{"formula": "PtCo₅Ti₄", "sg": "#123", "xc": "PBEsol", "remark": "doubtful: it includes the strain energy of another functional's geometry", "formation energy [eV atom⁻¹]": -0.32}